First-principles data

Formula	System	Functional	Remark	QCC C_Q for In-115 [MHz]	EFG asymmetry parameter η
indium zinc oxide (amorphous, 2 In per 1 Zn)	In atom (bonded to 5 O; 3.28 Å from the defect) at interstitial H (charge -1; as H on metal; nearest metals Zn at 1.9 Å, In at 2.0 Å, Zn at 2.1 Å, Zn at 2.8 Å and In at 3.3 Å)	r2SCAN	such values missed their lab check, which had only other elements; a learned potential made the glass; usually not the lowest form at this charge	-127	0.70